First-principles data

* Mg (space group Fm-3m, no. 225): DFT (PBEsol) compression modulus 37 GPa [observed: Mg (hcp, P63/mmc): bulk modulus 35.4 GPa (polycrystal)]
* Au (space group Fm-3m, no. 225): PET-OMat-S (machine-learned potential) compression modulus 132 GPa [observed: bulk modulus 173 GPa (fcc, 293 K, adiabatic, from elastic moduli)]
* Fe5CoPtNi intermetallic (space group P4/mmm, no. 123): MACE-MPA-0 (machine-learned potential) compression modulus 170 GPa
* hafnium zirconium nitride HfZr3N4 (space group Pm-3m, no. 221): MACE-MPA-0 (machine-learned potential) compression modulus 258 GPa
* zinc-blende SiC: DFT (PBEsol) compression modulus 221 GPa [observed: bulk modulus 225 GPa (β (3C), 298 K, from elastic constants)]
* zinc-blende GaP (space group F-43m): PET-OMat-S (machine-learned potential) compression modulus 75 GPa [observed: bulk modulus 88 GPa (zincblende)]
* CSi9 (space group I-4m2, no. 119): DFT (PBE) compression modulus 99 GPa
* NiCuAl2 intermetallic (space group Imm2, no. 44): PET-OMat-S (machine-learned potential) compression modulus 119 GPa
* 2H-WTe2: optB86b-vdW compression modulus 41 GPa
* SnGe (space group F-43m): WC compression modulus 52 GPa
* tantalum vanadium nitride TaVN2 (space group P3m1, no. 156): PET-OMAD-S (machine-learned potential) compression modulus 241 GPa
* titanium aluminum antimonide TiAlSb2 (space group P-4m2, no. 115): SevenNet-l3i5 (machine-learned potential) compression modulus 48 GPa